First-principles data

- the reaction cyclo[C(CHO)CHCHCHCH]* → cyclo[C(CO)CHCHCHCH]* + H* on Rh(100): rev-vdW-DF2 C-H distance in the transition state (breaking bond) 1.58 Å, magnitude of the transition state's imaginary frequency (rigid slab) 743 cm-1, net Bader charge on the adsorbate in the transition state -0.55 e, zero-point correction to the forward barrier -0.17 eV